When the copper manganese fluoride CuMnF$_6$ (space group P4$_2$nm) is calculated with PBE+U, the atomic volume is 12.4 Å^3/atom.

We ran r2SCAN+D3(BJ) on mercury(I) sulfate (space group P2/c) ((001)-plane biaxial strain: -2%) and found that its calculated lowest direct bandgap is 3.186 eV.